First-principles data

Q: What does DFT-r2SCAN give for ZnInAl$_{3}$ (space group P-1) (remark: doubtful: it includes the strain energy of another functional's geometry)?
A: The formation energy per atom is 0.14 eV atom⁻¹.

Task: estimate the DFT-PBEsol result for the (111) face of palladium (Pd) (space group Fm-3m) (11.4 Å thick layer).
Answer: density of states N(E) averaged over approximately E$_{F}$ ± 0.2 eV 2.336 states/eV per atom